With DFT-HSE06, we obtain for Na$_{2}$CuSnCl$_{6}$ in R3 (under an applied pressure of 2 GPa) a calculated VBM–CBM gap of 0.00 eV.
With DFT-HSE06, we obtain for KMn4As3 in P4/mmm a calculated VBM–CBM gap of 0.00 eV.